DFT results

Calculations on a surface In atom (bonded to 5 O, and to 2 O of the adsorbate; 1.5 Å below the adsorbate-free surface's top heavy atom) beside reacted hexafluoroacetylacetone (enol) (split into C5HF6O2 (on In) and H (on O)) on fluorinated (111)-oriented bixbyite In2O3 surface with 3.4 μ-F per nm² (at a coverage of 0.56/nm²) with r²SCAN ΔSCF on r²SCAN+rVV10 geometries (remark: its lab check passed, but had no case like this; other products may be lower) yield an In 3d5/2 core-level shift with respect to the substrate line of 0.77 eV, a ΔBE_initial(In 3d5/2) vs. substrate peak of 0.66 eV and a final-state component of the In 3d5/2 CLS (referenced to the substrate line) of 0.11 eV.